{"compound": "O vacancy near the interface of monoclinic HfO2 with its (001) face on amorphous SiO2", "system": "interface 2, 0.8 Å deep in the monoclinic HfO2", "method": "DFT-r2SCAN", "remark": "one site in one model; the defect moves or rebonds away from this site; the same calculation in HSE06 missed its lab check", "height of the +2/0 charge-state transition level above the valence band maximum of monoclinic HfO2 [eV]": 3.65}